Relaxed structures from a DFT study of these cases:
- an O vacancy with added SH near the interface of amorphous Al2O3 on amorphous InGaZnO4
- an O vacancy near the interface of amorphous Al2O3 on amorphous InGaZnO4

They can include metastable forms and reference structures, such as a clean host or a free molecule. Learned potentials proposed many of the starting structures, and made any amorphous part.

A periodic cell (Al52Ga20HIn20O157SZn20, charge +6, net moment 1 μB), relaxed in r2SCAN:
271
Lattice="11 0 0 0 11 0 0 0 25.6374" pbc="T T T"
Ga 8.253 3.74 0.081
O 7.549 9.472 0.216
O 0.254 9.908 0.196
In 2.587 3.978 0.488
O 5.659 7.186 0.602
Zn 3.506 0.58 0.694
Zn 6.877 0.181 0.782
Ga 5.682 5.312 1.046
In 9.395 9.108 1.009
O 5.812 3.255 1.147
O 8.973 5.221 1.134
In 3.571 7.528 1.09
O 1.405 7.74 1.137
In 10.989 6.158 1.186
O 3.835 5.39 1.371
Zn 0.085 2.91 1.608
O 9.123 3.022 1.606
O 0.255 0.987 1.683
O 3.02 2.221 1.696
O 3.264 9.934 1.713
Zn 1.402 9.659 1.807
O 0.918 4.514 2.218
O 5.749 0.344 2.433
O 8.673 10.687 2.381
O 9.612 7.54 2.49
Ga 5.741 2.19 2.565
O 6.375 5.617 2.83
Zn 8.393 5.883 2.982
Ga 10.255 0.328 3.058
O 4.25 7.772 3.098
Ga 2.831 2.103 3.495
Zn 8.847 2.966 3.538
O 0.304 9.769 3.455
In 4.173 9.959 3.576
O 1.01 6.761 3.745
O 7.135 2.207 3.788
O 4.581 2.78 3.915
Zn 4.912 4.8 3.881
Ga 10.667 8.004 3.948
Ga 1.294 4.929 4.013
In 7.275 10.984 4.092
O 9.375 4.638 4.263
Zn 2.831 7.187 4.287
In 5.984 7.413 4.257
O 10.054 1.546 4.436
O 1.605 3.08 4.396
O 2.882 0.533 4.485
O 3.172 5.259 4.61
O 5.915 9.482 4.582
O 7.888 6.968 4.921
Zn 1.424 10.195 5.019
O 2.865 8.931 5.127
O 8.718 10.105 5.342
Ga 5.821 2.583 5.453
O 6.169 4.413 5.496
Zn 0.158 2.973 5.681
O 10.603 8.189 5.755
O 6.692 1.058 5.948
In 8.275 5.08 5.938
O 0.837 4.95 5.997
O 4.989 6.949 6.094
In 9.653 0.599 6.377
In 2.808 4.17 6.435
Zn 2.923 1.022 6.54
In 8.583 8.316 6.474
O 4.277 2.51 6.631
Zn 0.218 6.604 6.727
O 0.655 10.812 6.689
In 3.849 8.439 6.903
O 9.832 2.632 7.097
O 1.652 2.499 7.164
Zn 5.616 5.463 7.21
O 4.113 10.586 7.314
O 9.283 6.422 7.362
O 1.696 7.775 7.588
In 6.356 10.954 7.629
O 7.008 8.949 7.713
O 7.454 4.382 7.766
Ga 0.763 9.378 7.827
O 8.467 0.473 8.13
O 4.024 4.627 8.143
In 8.149 2.594 8.588
Ga 4.48 2.746 8.559
O 6.136 1.914 8.712
In 0.308 2.93 8.706
O 10.119 9.101 8.68
Zn 8.177 5.756 8.894
O 4.131 8.443 9.028
O 6.003 6.249 9.093
Ga 3.832 10.392 9.19
O 1.925 9.871 9.288
O 3.394 1.341 9.465
Zn 2.238 7.721 9.517
In 6.249 8.31 9.539
O 9.562 3.747 9.78
O 5.666 10.439 9.788
In 9.336 10.771 9.916
O 10.855 1.236 9.96
Ga 4.662 5.345 10.021
Ga 10.024 7.892 10.132
O 1.632 3.639 10.173
O 8.299 7.209 10.172
Zn 1.571 0.446 10.256
O 0.507 6.876 10.316
O 4.608 3.514 10.386
Zn 6.181 1.243 10.588
O 8.127 1.356 10.68
O 3.151 6.392 10.656
Ga 3.07 2.69 11.037
In 1.384 5.312 11.347
H 8.652 4.685 11.413
O 9.959 9.312 11.374
In 9.698 2.478 11.498
O 5.397 6.027 11.752
Zn 7.32 6.612 11.801
Ga 4.242 7.577 11.848
O 3.338 9.307 11.848
O 2.191 1.278 11.865
O 7.819 4.67 11.907
O 5.937 8.535 11.945
O 5.206 1.257 12.239
Zn 4.954 10.349 12.398
O 2.885 4.04 12.554
O 10.781 4.142 12.586
O 10.214 1.024 12.873
Ga 9.927 8.705 13.132
Ga 1.014 0.905 13.181
Zn 4.465 5.125 13.211
O 8.317 7.699 13.176
Ga 2.303 8.857 13.361
O 3.399 7.21 13.456
O 0.611 7.789 13.457
Ga 6.004 2.075 13.649
O 5.862 3.911 13.734
Al 7.642 4.212 13.673
O 7.889 2.381 13.806
Ga 6.78 8.52 13.758
S 9.957 4.763 13.866
O 6.321 10.274 14.002
O 1.418 10.383 14.016
Al 2.186 3.612 14.089
O 1.175 2.278 14.381
O 9.617 9.758 14.597
In 9.155 0.844 14.702
O 1.472 5.066 14.71
Al 0.764 6.704 14.904
O 7.563 5.505 14.957
O 3.367 9.252 14.99
O 10.134 3.86 15.142
O 5.862 7.642 15.183
O 5.348 1.492 15.321
O 4.304 5.745 15.261
Al 3.886 7.577 15.318
O 3.166 3.452 15.6
Al 6.128 10.919 15.633
Al 5.968 5.676 15.795
O 10.297 7.042 15.826
Al 2.087 10.205 15.754
O 2.201 7.019 15.9
Al 2.76 5.241 16
Al 1.101 2.065 16.143
Al 9.947 8.842 16.131
O 7.787 0.199 16.189
Al 8.621 6.411 16.215
O 2.295 0.857 16.311
O 10.365 1.708 16.34
Al 4.602 2.725 16.406
O 8.272 8.214 16.358
O 0.565 9.539 16.44
O 5.719 4.097 16.73
Al 9.508 3.273 16.795
O 5.555 9.734 16.769
Al 6.599 8.242 16.932
O 7.876 2.605 17.248
O 8.818 4.91 17.177
O 6.794 6.382 17.286
O 4.181 7.602 17.335
Al 7.189 4.168 17.696
O 2.594 5.153 17.748
O 2.791 10.022 17.675
Al 7.845 0.943 17.805
O 4.239 1.922 17.92
O 1.401 2.6 17.88
Al 4.308 9.254 17.913
Al 2.658 0.921 18.166
Al 1.038 9.477 18.174
Al 2.852 6.843 18.298
O 10.095 3.282 18.508
O 1.425 7.807 18.558
O 10.249 8.983 18.574
O 6.413 0.417 18.663
O 9.317 0.64 18.733
Al 1.328 4.263 18.663
O 6.808 8.477 18.714
O 0.936 0.198 18.793
Al 10.814 1.696 18.823
O 0.123 5.537 18.764
Al 7.246 6.748 19.137
Al 9.446 4.89 19.221
O 8.995 6.699 19.192
Al 10.75 7.272 19.206
O 7.438 4.666 19.35
Al 5.088 1.434 19.498
O 4.596 9.28 19.677
Al 9.476 10.138 19.68
O 3.371 0.76 19.879
O 3.514 6.668 19.939
Al 6.392 9.903 19.875
O 1.986 4.163 20.319
O 5.994 6.363 20.331
O 5.944 2.77 20.414
O 0.506 1.88 20.472
O 8.008 10.12 20.559
Al 1.003 0.14 20.746
Al 6.143 4.595 20.792
Al 4.884 7.698 20.794
O 2.026 9.668 20.757
O 5.613 0.315 20.945
O 9.786 4.628 20.95
O 0.114 7.359 20.932
Al 3.737 10.312 21.018
Al 2.996 5.441 21.085
O 10.465 10.332 21.071
Al 1.344 2.98 21.509
O 6.228 8.739 21.497
O 4.41 4.531 21.658
Al 1.636 8.108 21.736
Al 6.573 1.676 21.766
Al 0.066 5.735 21.84
O 3.619 8.325 21.971
O 1.862 6.265 22.14
O 8.229 2.29 22.229
Al 7.614 9.565 22.192
O 7.179 4.814 22.286
Al 8.845 4.117 22.391
O 1.034 0.388 22.538
O 2.715 2.401 22.495
O 0.52 4.002 22.635
O 3.87 10.899 22.786
Al 4.149 3.321 22.924
Al 10.619 10.182 22.869
O 9.09 9.036 23.003
O 7.108 0.102 23.113
O 5.59 2.297 23.14
O 9.811 5.941 23.078
O 0.762 8.78 23.245
Al 2.478 0.821 23.334
O 5.037 6.509 23.464
Al 4.148 7.973 23.617
Al 6.565 5.78 23.651
Al 8.478 1.387 23.771
Al 9.297 7.429 23.777
Al 5.369 10.876 23.759
O 9.961 0.467 24.137
O 9.309 3.621 24.147
O 7.588 7.149 24.196
O 5.388 9.158 24.223
Al 0.084 3.955 24.316
O 4.056 3.462 24.684
O 2.852 8.086 24.777
O 2.119 0.543 24.989
Al 5.686 2.618 25.04
Al 1.054 8.378 24.997
O 6.659 4.634 25.052
O 7.511 1.957 25.191
O 0.997 5.148 25.234
Al 6.55 8.218 25.173
O 5.199 0.801 25.288
O 0.544 2.577 25.31
O 10.266 7.625 25.26
Al 0.383 0.75 25.45

A periodic cell (Al52Ga20HIn20O157SZn20, charge +5), relaxed in HSE06:
271
Lattice="11 0 0 0 11 0 0 0 25.6374" pbc="T T T"
O 7.539 9.474 0.225
O 0.232 9.917 0.198
Ga 8.295 3.759 0.279
In 2.575 3.966 0.489
O 5.631 7.193 0.597
Zn 6.946 0.259 0.701
Zn 3.533 0.586 0.679
Ga 5.674 5.317 1.027
In 9.38 9.096 1.007
O 8.958 5.335 1.058
In 10.926 6.144 1.117
In 3.534 7.498 1.08
O 1.372 7.731 1.131
O 5.836 3.261 1.153
O 3.825 5.381 1.355
O 9.086 2.692 1.594
Zn 10.994 2.921 1.603
O 0.382 0.978 1.715
O 3.066 2.231 1.69
O 3.257 9.949 1.71
Zn 1.394 9.674 1.798
O 0.899 4.521 2.197
O 5.792 0.353 2.387
O 8.714 10.648 2.405
O 9.625 7.569 2.488
Ga 5.731 2.182 2.556
O 6.347 5.629 2.821
Zn 8.406 5.855 2.882
Ga 10.276 0.362 3.019
O 4.22 7.77 3.076
Ga 2.818 2.096 3.473
Zn 8.817 2.947 3.464
O 0.318 9.783 3.461
In 4.175 9.955 3.544
O 7.094 2.212 3.822
O 1.021 6.765 3.792
O 4.568 2.769 3.909
Zn 4.897 4.779 3.86
Ga 10.688 8.021 3.921
Ga 1.308 4.932 3.98
In 7.279 10.986 4.055
O 9.323 4.61 4.247
In 5.968 7.413 4.199
Zn 2.838 7.189 4.301
O 10.062 1.527 4.446
O 1.615 3.086 4.388
O 2.895 0.535 4.475
O 5.923 9.476 4.498
O 3.17 5.251 4.623
O 7.843 6.971 4.9
Zn 1.431 10.206 5.01
O 2.88 8.946 5.127
Ga 5.824 2.574 5.427
O 8.661 10.123 5.373
O 6.14 4.412 5.497
Zn 0.12 2.991 5.638
O 10.568 8.192 5.729
O 6.657 1.038 5.944
In 8.225 5.096 5.883
O 0.827 4.936 5.986
O 4.988 6.985 6.065
In 9.664 0.581 6.362
In 2.785 4.142 6.418
In 8.545 8.308 6.407
Zn 2.967 1.027 6.505
O 4.293 2.518 6.64
Zn 0.189 6.601 6.673
O 0.641 10.784 6.69
In 3.848 8.451 6.887
O 9.861 2.592 7.109
O 1.665 2.482 7.159
Zn 5.565 5.469 7.165
O 9.239 6.438 7.311
O 4.137 10.584 7.305
O 1.684 7.77 7.58
In 6.389 10.955 7.625
O 7.474 4.375 7.734
O 7.033 8.958 7.718
Ga 0.763 9.367 7.831
O 8.484 0.486 8.135
O 4.009 4.623 8.13
In 8.166 2.601 8.55
Ga 4.5 2.744 8.555
O 6.162 1.919 8.737
In 0.321 2.855 8.696
O 10.148 9.097 8.727
Zn 8.118 5.814 8.824
O 4.135 8.438 9
O 5.989 6.254 9.068
Ga 3.847 10.393 9.161
O 1.952 9.859 9.28
O 3.414 1.335 9.473
Zn 2.238 7.709 9.499
In 6.234 8.309 9.505
O 9.573 3.651 9.795
O 5.671 10.418 9.772
In 9.35 10.747 9.904
O 10.887 1.183 9.976
Ga 4.648 5.351 10
O 1.612 3.609 10.172
O 8.288 7.212 10.163
Ga 10.019 7.88 10.158
Zn 1.6 0.401 10.292
O 0.495 6.855 10.342
O 4.583 3.526 10.375
Zn 6.224 1.198 10.594
O 8.16 1.263 10.741
O 3.143 6.39 10.651
Ga 3.061 2.68 11.018
In 1.383 5.286 11.32
H 8.624 4.631 11.407
O 9.95 9.291 11.398
In 9.726 2.416 11.492
O 5.389 6.025 11.732
Zn 7.324 6.613 11.794
O 2.21 1.274 11.882
O 7.814 4.676 11.93
Ga 4.237 7.568 11.867
O 3.333 9.288 11.887
O 5.923 8.524 11.977
O 5.252 1.236 12.253
Zn 4.948 10.339 12.438
O 2.87 4.043 12.552
O 10.772 4.125 12.602
O 10.249 1.035 12.919
Ga 1.047 0.902 13.211
Zn 4.473 5.109 13.197
O 8.306 7.702 13.191
Ga 9.916 8.702 13.154
Ga 2.302 8.833 13.392
O 3.404 7.185 13.474
O 0.607 7.794 13.487
Ga 6.023 2.068 13.663
O 5.871 3.907 13.748
Al 7.652 4.204 13.687
O 7.898 2.379 13.832
Ga 6.767 8.511 13.774
S 9.965 4.75 13.863
O 6.318 10.258 14.043
O 1.44 10.377 14.037
Al 2.188 3.623 14.094
O 1.198 2.28 14.397
O 9.613 9.764 14.614
In 9.176 0.857 14.727
O 1.468 5.062 14.727
Al 0.759 6.698 14.917
O 7.573 5.49 14.977
O 3.361 9.221 15.007
O 10.138 3.866 15.143
O 5.862 7.616 15.198
O 5.362 1.488 15.33
O 4.3 5.727 15.289
Al 3.881 7.552 15.342
O 3.172 3.447 15.605
Al 6.142 10.92 15.665
Al 5.97 5.66 15.798
O 10.286 7.046 15.822
Al 2.097 10.189 15.777
O 2.19 7.005 15.918
Al 2.75 5.228 16.02
Al 9.944 8.839 16.137
O 7.8 0.234 16.204
Al 1.139 2.06 16.153
Al 8.617 6.415 16.226
O 2.322 0.845 16.304
O 10.396 1.726 16.356
Al 4.614 2.722 16.408
O 8.268 8.212 16.374
O 0.56 9.536 16.447
O 5.746 4.079 16.732
Al 9.553 3.302 16.804
O 5.554 9.717 16.775
Al 6.589 8.222 16.938
O 8.851 4.931 17.203
O 7.94 2.639 17.295
O 6.801 6.359 17.291
O 4.159 7.584 17.337
Al 7.21 4.195 17.702
O 2.79 10.016 17.668
Al 7.863 0.971 17.823
O 2.518 5.14 17.754
O 4.264 1.921 17.917
O 1.452 2.566 17.886
Al 4.298 9.233 17.915
Al 2.67 0.939 18.166
Al 1.032 9.488 18.178
Al 2.807 6.832 18.294
O 10.241 3.351 18.489
O 6.429 0.425 18.648
O 1.412 7.832 18.584
O 10.242 9.014 18.587
O 9.338 0.682 18.747
Al 1.227 4.248 18.673
O 6.766 8.455 18.712
O 0.945 0.193 18.797
Al 10.854 1.698 18.809
O 0.107 5.604 18.795
Al 9.441 4.949 19.223
Al 7.225 6.744 19.162
O 8.971 6.741 19.216
Al 10.732 7.318 19.246
O 7.451 4.682 19.357
Al 5.109 1.446 19.502
O 4.573 9.278 19.671
Al 9.48 10.175 19.694
O 3.365 0.793 19.864
O 3.494 6.659 19.92
Al 6.377 9.893 19.869
O 1.939 4.169 20.316
O 5.966 6.343 20.334
O 5.976 2.753 20.438
O 0.516 1.882 20.462
O 7.998 10.123 20.537
Al 1.011 0.146 20.755
Al 6.133 4.577 20.82
Al 4.862 7.694 20.786
O 2.05 9.692 20.784
O 5.574 0.305 20.903
O 9.781 4.658 20.939
O 0.093 7.393 20.969
Al 3.761 10.368 20.996
Al 2.971 5.439 21.066
O 10.466 10.355 21.082
Al 1.335 2.979 21.515
O 6.222 8.731 21.462
O 4.383 4.529 21.639
Al 6.597 1.628 21.833
Al 0.053 5.746 21.841
Al 1.642 8.127 21.757
O 3.605 8.267 21.985
O 1.836 6.256 22.127
O 8.252 2.331 22.239
Al 7.585 9.593 22.184
O 7.177 4.84 22.298
Al 8.85 4.179 22.397
O 1.029 0.426 22.533
O 2.707 2.424 22.511
O 0.477 3.988 22.63
O 3.864 10.908 22.769
Al 4.147 3.344 22.936
Al 10.606 10.221 22.886
O 6.994 0.094 23.02
O 9.071 9.063 22.996
O 5.599 2.361 23.133
O 9.767 5.916 23.081
O 0.763 8.821 23.248
Al 2.479 0.83 23.329
O 5.022 6.471 23.5
Al 4.136 7.935 23.63
Al 6.563 5.774 23.687
Al 9.27 7.442 23.762
Al 5.351 10.852 23.758
Al 8.695 1.717 23.86
O 10.002 0.539 24.156
O 9.321 3.533 24.179
O 7.565 7.174 24.18
O 5.357 9.139 24.227
Al 0.102 3.934 24.322
O 4.059 3.479 24.692
O 2.829 8.065 24.778
O 2.134 0.529 24.979
Al 5.719 2.649 25.02
Al 1.034 8.393 24.998
O 6.678 4.625 25.073
O 7.504 1.972 25.176
O 1 5.14 25.212
O 10.267 7.655 25.214
Al 6.535 8.227 25.182
O 5.197 0.82 25.254
O 0.592 2.582 25.329
Al 0.423 0.756 25.483

A periodic cell (Al52Ga20HIn20O157SZn20, charge +6, net moment 1 μB), relaxed in HSE06:
271
Lattice="11 0 0 0 11 0 0 0 25.6374" pbc="T T T"
Ga 8.243 3.735 0.063
O 7.543 9.451 0.211
O 0.228 9.899 0.188
In 2.598 3.981 0.473
O 5.649 7.202 0.588
Zn 3.481 0.594 0.679
Zn 6.819 0.137 0.758
Ga 5.674 5.326 1.029
In 9.382 9.09 1
O 5.796 3.248 1.133
O 8.985 5.204 1.13
In 3.564 7.528 1.066
O 1.402 7.734 1.114
In 10.995 6.147 1.161
O 3.829 5.402 1.327
Zn 0.081 2.911 1.575
O 9.111 3.047 1.599
O 0.228 0.981 1.665
O 2.987 2.235 1.688
O 3.253 9.956 1.714
Zn 1.394 9.66 1.783
O 0.907 4.518 2.216
O 5.752 0.355 2.419
O 8.684 10.639 2.403
O 9.63 7.525 2.466
Ga 5.761 2.193 2.557
O 6.355 5.624 2.815
Ga 10.255 0.314 3.05
Zn 8.387 5.873 2.974
O 4.234 7.777 3.071
O 0.318 9.764 3.446
Ga 2.833 2.106 3.489
Zn 8.855 2.951 3.542
In 4.162 9.96 3.56
O 1.032 6.757 3.743
O 7.137 2.195 3.79
O 4.589 2.768 3.901
Zn 4.921 4.784 3.89
Ga 10.689 7.995 3.913
Ga 1.314 4.928 4.004
In 7.273 10.982 4.081
In 5.962 7.423 4.224
O 9.338 4.631 4.275
Zn 2.846 7.182 4.287
O 10.061 1.527 4.433
O 1.614 3.083 4.396
O 2.884 0.534 4.476
O 5.914 9.48 4.516
O 3.181 5.248 4.622
O 7.847 6.965 4.896
Zn 1.425 10.185 5.019
O 2.878 8.933 5.122
Ga 5.812 2.574 5.45
O 8.689 10.128 5.364
O 6.162 4.403 5.504
Zn 0.165 2.984 5.689
O 10.567 8.175 5.709
O 6.654 1.04 5.936
In 8.246 5.095 5.926
O 0.846 4.957 5.989
O 4.982 6.974 6.072
In 9.666 0.591 6.38
In 2.798 4.165 6.443
In 8.556 8.314 6.416
Zn 2.954 1.03 6.52
O 4.283 2.522 6.639
Zn 0.2 6.616 6.703
O 0.644 10.787 6.69
In 3.846 8.451 6.894
O 9.861 2.601 7.112
O 1.663 2.501 7.172
Zn 5.583 5.474 7.19
O 9.248 6.447 7.325
O 4.13 10.586 7.302
O 1.683 7.788 7.588
In 6.389 10.959 7.631
O 7.028 8.957 7.703
O 7.481 4.378 7.759
Ga 0.773 9.391 7.863
O 8.483 0.485 8.137
O 4.021 4.625 8.137
In 8.169 2.599 8.587
Ga 4.498 2.746 8.567
O 6.159 1.922 8.726
In 0.322 2.873 8.721
O 10.15 9.112 8.734
Zn 8.135 5.811 8.854
O 4.14 8.445 9.001
O 5.996 6.258 9.079
Ga 3.853 10.4 9.165
O 1.959 9.873 9.295
O 3.416 1.34 9.472
Zn 2.246 7.716 9.512
In 6.243 8.315 9.509
O 9.584 3.674 9.803
O 5.683 10.426 9.759
In 9.352 10.763 9.921
O 10.888 1.196 9.983
Ga 4.663 5.355 10.024
O 1.625 3.628 10.179
O 8.294 7.226 10.17
Ga 10.026 7.896 10.171
Zn 1.605 0.42 10.301
O 0.503 6.87 10.347
O 4.592 3.528 10.382
Zn 6.215 1.207 10.595
O 8.158 1.308 10.711
O 3.153 6.395 10.658
Ga 3.066 2.697 11.035
In 1.388 5.301 11.334
H 8.646 4.659 11.427
O 9.949 9.307 11.41
In 9.721 2.439 11.511
O 5.396 6.027 11.745
Zn 7.329 6.625 11.804
O 2.215 1.288 11.889
O 7.825 4.687 11.933
Ga 4.247 7.573 11.874
O 3.34 9.292 11.887
O 5.933 8.527 11.971
O 5.254 1.238 12.255
Zn 4.945 10.343 12.453
O 2.873 4.052 12.56
O 10.776 4.137 12.611
O 10.244 1.036 12.915
Ga 1.044 0.908 13.211
Zn 4.474 5.115 13.211
O 8.314 7.708 13.199
Ga 9.922 8.711 13.17
Ga 2.304 8.836 13.39
O 3.405 7.19 13.476
O 0.61 7.797 13.494
Ga 6.026 2.074 13.665
O 5.876 3.911 13.749
Al 7.655 4.209 13.689
O 7.904 2.382 13.827
Ga 6.775 8.514 13.779
S 9.966 4.756 13.875
O 6.317 10.259 14.04
O 1.442 10.381 14.03
Al 2.182 3.627 14.098
O 1.192 2.284 14.399
O 9.617 9.768 14.633
In 9.177 0.855 14.731
O 1.471 5.071 14.731
Al 0.764 6.707 14.93
O 7.575 5.492 14.982
O 3.366 9.226 15.006
O 10.142 3.868 15.152
O 5.864 7.62 15.199
O 5.359 1.491 15.329
O 4.303 5.729 15.287
Al 3.886 7.556 15.34
O 3.167 3.448 15.609
Al 6.139 10.922 15.66
Al 5.971 5.661 15.8
O 10.293 7.048 15.84
Al 2.098 10.194 15.767
O 2.2 7.008 15.93
Al 2.755 5.23 16.02
O 7.793 0.235 16.204
Al 1.136 2.061 16.154
Al 8.622 6.415 16.228
Al 9.947 8.842 16.164
O 2.318 0.846 16.307
O 10.394 1.724 16.362
Al 4.608 2.721 16.41
O 8.267 8.209 16.377
O 0.574 9.533 16.442
O 5.738 4.08 16.734
Al 9.547 3.299 16.805
O 5.56 9.724 16.778
Al 6.588 8.223 16.937
O 8.846 4.928 17.207
O 7.93 2.637 17.296
O 6.797 6.359 17.297
O 4.172 7.59 17.342
Al 7.205 4.196 17.699
O 2.796 10.018 17.675
Al 7.856 0.97 17.82
O 2.534 5.139 17.757
O 4.255 1.914 17.918
O 1.447 2.565 17.891
Al 4.306 9.24 17.914
Al 2.669 0.927 18.166
Al 1.043 9.482 18.171
Al 2.818 6.833 18.288
O 10.223 3.339 18.493
O 1.416 7.825 18.581
O 10.237 9.001 18.55
O 6.426 0.425 18.663
O 9.331 0.672 18.741
Al 1.244 4.245 18.667
O 6.773 8.459 18.716
O 0.942 0.188 18.796
Al 10.848 1.694 18.802
O 0.111 5.587 18.794
Al 9.443 4.934 19.222
Al 7.233 6.745 19.151
O 8.978 6.729 19.213
Al 10.736 7.304 19.223
O 7.44 4.681 19.357
Al 5.093 1.432 19.495
O 4.587 9.286 19.675
Al 9.479 10.158 19.668
O 3.38 0.76 19.871
O 3.508 6.661 19.922
Al 6.385 9.9 19.869
O 1.953 4.164 20.312
O 5.981 6.358 20.342
O 5.94 2.776 20.411
O 0.509 1.873 20.463
O 8.008 10.11 20.536
Al 0.994 0.138 20.745
Al 6.132 4.595 20.798
Al 4.872 7.699 20.778
O 2.022 9.675 20.767
O 5.619 0.32 20.94
O 9.775 4.63 20.941
O 0.095 7.382 20.946
Al 3.728 10.315 21.006
Al 2.978 5.436 21.062
O 10.459 10.329 21.063
Al 1.331 2.98 21.502
O 6.221 8.746 21.479
O 4.39 4.528 21.654
Al 1.627 8.11 21.732
Al 6.572 1.684 21.756
Al 0.056 5.738 21.824
O 3.612 8.315 21.96
O 1.848 6.265 22.115
O 8.219 2.299 22.225
Al 7.609 9.569 22.172
O 7.166 4.812 22.291
Al 8.84 4.133 22.39
O 1.014 0.389 22.532
O 2.696 2.399 22.494
O 0.504 4.003 22.623
O 3.855 10.902 22.767
Al 4.138 3.31 22.912
Al 10.607 10.18 22.86
O 9.079 9.036 22.987
O 7.108 0.104 23.094
O 5.572 2.276 23.129
O 9.797 5.941 23.058
O 0.752 8.783 23.241
Al 2.459 0.815 23.322
O 5.038 6.525 23.478
Al 6.559 5.785 23.65
Al 4.145 7.985 23.606
Al 5.363 10.893 23.723
Al 8.464 1.388 23.756
Al 9.294 7.431 23.759
O 9.941 0.461 24.122
O 9.301 3.632 24.138
O 7.587 7.153 24.179
O 5.387 9.174 24.199
Al 0.076 3.939 24.302
O 4.054 3.453 24.67
O 2.848 8.099 24.767
O 2.097 0.531 24.975
Al 5.677 2.605 25.031
Al 1.044 8.382 24.987
O 6.657 4.653 25.06
Al 6.538 8.216 25.143
O 7.497 1.968 25.166
O 0.997 5.113 25.232
O 10.262 7.617 25.244
O 5.185 0.794 25.268
O 0.518 2.557 25.288
Al 0.36 0.74 25.435
